Simulation summary

With r2SCAN on r2SCAN+rVV10 geometries, we obtain for a surface O atom (bonded to 2 Zn, and to Zn of the adsorbate; 0.2 Å above the adsorbate-free surface's top heavy atom) beside the adsorbed product of the step O-ZnMe* + H2O → O-Zn(OH)* + CH4 (earlier: ZnMe2 binds at O-H and loses Me as CH4) on hydroxylated (0001) surface of wurtzite ZnO with 5.6 bridging OH groups per nm² (surface coverage 0.92 nm⁻²) (remark: the slab has an unscreened polarization field; the product may have lower forms) a net Bader charge of the oxygen atom in the ground state of -1.21 e and a net Bader charge of the core-ionized oxygen atom, core-hole charge included of -0.77 e. With ωB97X-D3(BJ), we obtain for the gas-phase ligand-exchange reaction Ga(CH3)3 + BBr3 → Ga(CH3)2Br + BBr2CH3 a first reactant's reacting Ga–C bond length of 1.97 Å, a Mayer bond order of the reacting Ga-C bond in the first reactant of 1.03, a Hirshfeld partial charge on the Ga atom of the first reactant of 0.52 e, a d(B–Br) of the reacting bond in the second reactant of 1.89 Å, a MBO of the reacting B–Br bond in reactant 2 of 1.38 and a Hirshfeld partial charge on the B atom of the second reactant of 0.09 e. With r2SCAN-D4//ωB97X-D3(BJ), we obtain for the gas-phase dissociation SbMe2(NiPr2) → SbMe2 + NiPr2 (remark: not checked against measurements) a 0 K bond dissociation energy of 1.91 eV. Calculations on a surface Co atom (bonded to 9 Co, and to Ti of the adsorbate; 0.2 Å below the adsorbate-free surface's top heavy atom) beside intact adsorbed TiCl4 on bare Co(0001) surface (surface coverage 1.19 nm⁻²) with r2SCAN ΔSCF on r2SCAN+rVV10 geometries (remark: its lab check passed, but had no case like this; about the mean of a spin-split line) yield a Co 2p3/2 binding energy shift relative to the substrate peak of 0.17 eV, an initial-state contribution to the substrate-referenced cobalt 2p3/2 binding-energy shift of -0.03 eV and a final-state relaxation term in BE(Co 2p3/2) − BE(substrate Co 2p3/2) of 0.20 eV.